With the study of adsorption in HSE06 (starting from r2SCAN's structures), we obtain for the (201) surface of Zn<sub>2</sub>CuNi<sub>5</sub>N (#123) an adsorption energy of N by HSE06 of -0.41 eV, an adsorption energy of O by HSE06 of -0.42 eV and an adsorption energy of N less that of O by HSE06 of 0.01 eV.